When Ra3LaC2N4F5 (Cm) is calculated with HSE06 hybrid DFT, the net moment is 0.00 μB/atom.

We ran vdW-DF-cx on NdCBr (C2/m) (remark: 4f moments left out) and found that its net moment is 0.00 μB/atom.

We ran HSE06 hybrid DFT on ZrGeO4 (I41/a) and found that its net moment is 0.00 μB/atom.

When AlBeH5 (P21) is calculated with r2SCAN meta-GGA, the net moment is 0.00 μB/atom.

We ran r²SCAN+rVV10 on Sc2KF7 (Cmmm) and found that its net moment is 0.00 μB/atom.

When Ruddlesden-Popper Fe2Sr3O6 (I4/mmm) is calculated with HSE06 hybrid DFT, the net moment is 0.00 μB/atom.

When Zn2GdLiGe2 (P63/mmc) is calculated with r2SCAN meta-GGA (remark: the magnetic order is undecided), the net moment is 1.19 μB/atom.

When double perovskite RuLa2NaO6 is calculated with r2SCAN meta-GGA, the net moment is 0.00 μB/atom.

When MgHgSn2P4 (I-4) is calculated with r2SCAN meta-GGA, the net moment is 0.00 μB/atom.

When CsNbB2O6 (Pmn21) is calculated with HSE06 hybrid DFT, the net moment is 0.00 μB/atom.

When Al4SrBaO8 (Imm2) is calculated with r2SCAN meta-GGA, the net moment is 0.00 μB/atom.

When ilmenite-type ZnTiO3 (R-3) is calculated with HSE06 hybrid DFT, the net moment is 0.00 μB/atom.

When Ni2CaGeAs (I4mm) is calculated with r2SCAN meta-GGA, the net moment is 0.00 μB/atom.

We ran r²SCAN+rVV10 on Ba2SiSe3S (P21) and found that its net moment is 0.00 μB/atom.

When AlCuTeS (Cc) is calculated with r²SCAN+rVV10, the net moment is 0.00 μB/atom.

We ran r2SCAN meta-GGA on Hf3Sc4O12 (P-1) and found that its net moment is 0.00 μB/atom.

When TcMoTa2 (Fm-3m) is calculated with r2SCAN meta-GGA, the net moment is 0.00 μB/atom.

We ran r2SCAN meta-GGA on Ba10GdY4Cu15O35 (Pmmm) and found that its net moment is 0.00 μB/atom.

When calcium ferrite-type In2SrO4 is calculated with r2SCAN meta-GGA, the net moment is 0.00 μB/atom.

When Ga2MgS4 (I-4) is calculated with r²SCAN+rVV10, the net moment is 0.00 μB/atom.

When YN3O9 (R3) is calculated with r2SCAN meta-GGA, the net moment is 0.00 μB/atom.

We ran r2SCAN meta-GGA on GdBaSb (I4/mmm) and found that its net moment is 2.75 μB/atom.

We ran HSEsol on Bi2AuNa2 (C2/m) and found that its net moment is 0.00 μB/atom.

We ran r2SCAN meta-GGA on Ti5GaSn3 (P63/mcm) and found that its net moment is 0.00 μB/atom.